compound	symmetry	case	theory	remark	result
Al4SnS8	R3m	-	HSEsol	without LO-TO splitting	highest zone-center phonon 473 cm⁻¹
Y2Fe2Ni15	R-3m	-	r2SCAN	-	shear modulus 87 GPa; Young's modulus 223 GPa
B6As	R-3m	-	r2SCAN+rVV10	-	volume 9.2 Å³ per atom
SrNi2(PO4)2	P-1	(01-1) surface	r2SCAN+U	-	surface energy 0.57 J/m²